Simulation summary

At the LDA level, CeAgAs$_2$ in No. 129 (remark: doubtful: it includes the strain energy of another functional's geometry) shows an energy of formation of -0.8 eV per atom.
At the PBEsol level, Cu substituting for Pt in Rh7Pt in Fm-3m (1 in 4) shows a substitution energy of 0.5 eV.